We ran r2SCAN on O$_{3}$Sr$_{2}$Zn (Pnma) and found that its V/N is 14.6 Å^3/atom.